PBEsol gives an As substitutional on S in Tl2HSI (P4mm, tetragonal) (on 1 of 6 sublattice sites) (remark: doubtful) a substitutional energy of 1.8 eV. Measurements on bulk Zn2SiO4 (willemite, R-3) find a band gap of 5.4 eV. HSE06 gives the Zn2SiO4(100) surface (I-42m, tetragonal) (t_film = 9.4 Å) a theoretical band gap of 4.2 eV.